crystal  symmetry  system  functional  result
S6Ti2Zr  R-3  -  r2SCAN+rVV10  density ρ 3.42 g/cm3; E_compound − E_competing phases 17 meV per atom; cohesive energy of the solid 5.40 eV atom⁻¹
NbTe  Fm-3m  wavelength: 633, thickness: 10  r2SCAN, from the optical spectrum  free-carrier plasma energy 6.74 eV